According to DFT (PBEsol), a neutral Sc vacancy in ScAu4 (C2/m) (30-atom cell) (remark: doubtful: the average over energy may be far from the value at the Fermi level itself, and can even change the other way) has a D(E) averaged from about 0.4 eV below to about 0.4 eV above E<sub>F</sub> of 0.338 states/eV per atom. According to DFT (PBEsol), orthorhombic CuAg<sub>7</sub> (Cmmm) has a bulk modulus B of 123 GPa. At the r2SCAN meta-GGA level, the (11-20) surface of Rh2Sn3 (P63/mmc) (6.3 Å film) shows a vacuum work function of 4.60 eV. According to r2SCAN meta-GGA, the (100) surface of CaIrB (C2/m) (7.0 Å film) has an average nearest-neighbor distance ⟨d<sub>NN</sub>⟩ of 2.310 Å, a z<sub>max</sub> − z<sub>min</sub> of the slab's atomic positions of 5.516 Å and a shortest interatomic distance of 1.964 Å.